DFT results

ordered K0.5Li0.5TaO3 (space group Pmm2, no. 25); DFT (PBEsol); G_VRH: 94.46 GPa; modulus of elasticity (Hill average): 240.3 GPa; Poisson's ratio from the Hill-averaged bulk and shear moduli: 0.272; isotropic aggregate VP: 6.728 km s⁻¹; isotropic aggregate VS: 3.765 km s⁻¹
SnZrICl5 (space group P1, no. 1); DFT (r2SCAN) (remark: doubtful: this method may have relaxed the cell to another structure than the given one); average volume per atom: 31.5 Å3/atom
Mg4Cu3Ga intermetallic (space group P4/mmm, no. 123); DFT (r2SCAN) (remark: doubtful: the k-mesh, or the interpolation on it, may be too coarse); lattice parameter a: 3.179 Å; lattice constant c: 12.63 Å
PtIr2Cu (space group P4/mmm); DFT (r2SCAN); 300 K lattice-scattering resistivity in the basal plane: 8.177 μΩ·cm; phonon-limited resistivity along the c axis at room temperature: 10.30 μΩ·cm; λ: 0.356; mean free path le of conduction electrons at room temperature: 7.374 nm
ordered Mg0.8Zn0.2O (space group R-3m, no. 166), 3 GPa; DFT (r2SCAN); lattice parameter a: 2.963 Å; lattice constant c: 36.26 Å; density ρ: 4.385 g/cm3; average nearest-neighbor distance: 2.088 Å; minimum first-shell distance around O: 2.076 Å; longest O–X distance (X = first-shell neighbor): 2.124 Å
ordered NaMgSb0.5As0.5 (space group P4mm, no. 99), superlattice with a 1 + 1 repeat; DFT (r2SCAN); density ρ: 3.212 g/cm3; average nearest-neighbor distance: 2.858 Å; lattice parameter a: 4.519 Å; lattice constant c: 7.373 Å; average nearest-neighbor distance around Sb (CN = 9): 3.110 Å; average nearest-neighbor distance around As (CN = 9): 3.038 Å
ordered Ca2Sn0.5Ge0.5P2 (space group Cm, no. 8); DFT (PBEsol); average volume per atom: 22.8 Å3/atom
Ag2SnH6 (space group Fm-3m); hybrid DFT (HSE06); theoretical Eg: 0.00 eV
Sr3SeTe2 (space group C2/m); DFT (PBEsol); relative permittivity εr (electronic contribution, averaged over directions): 6.000; static refractive index n(0) averaged over directions: 2.450
ZrCu3NiGa intermetallic (space group R3m, no. 160); DFT (r2SCAN); electronic DOS in a window of about ±0.4 eV centered on the Fermi energy: 0.349 states/eV per atom; maximum zone-centre phonon frequency ω_max of the modelled cell: 356.2 cm^-1
strontium zinc gallium germanide SrZn2GaGe (space group I4mm, no. 107); hybrid DFT (HSE06); electronic DOS in a window of about ±0.2 eV centered on the Fermi energy: 0.197 states/eV per atom; G_VRH: 45.55 GPa; modulus of elasticity (Hill average): 108.1 GPa; C11: 112.8 GPa; C12: 27.58 GPa; C13: 30.15 GPa
RbKCaO2 (space group I4mm); DFT (r2SCAN); theoretical Eg: 0.00 eV